Simulation summary

Calculations on a (010)-oriented Ta2O5 surface in Cmmm (19.5 Å thick film) with DFT (PBEsol) yield a surface energy of 0.74 J/m2.
With RPBE+D4, we obtain for a neutral Li interstitial in Mg3Sb2 in P-3m1 (45-atom cell, Mg-rich) a formation energy of -0.16 eV.